Calculated properties

With PET-OMAD-S (machine-learned potential), we obtain for cubic Ag2 Br6 Se1 (space group Fm-3m) (remark: without LO-TO splitting) a highest Γ-point phonon frequency of 239 cm-1.
Calculations on orthorhombic Ge7 Si1 (space group Pmm2) with SevenNet-l3i5 (machine-learned potential) (remark: without LO-TO splitting) yield a highest Γ-point phonon frequency of 337 cm-1.
With CHGNet 0.3.0 (machine-learned potential), we obtain for an ultrathin sheet of Ge1 S1 (remark: without LO-TO splitting) a highest Γ-point phonon frequency of 233 cm-1.
With SevenNet-l3i5 (machine-learned potential), we obtain for InBiOTe (space group P4/nmm) (remark: without LO-TO splitting) a highest Γ-point phonon frequency of 362 cm-1.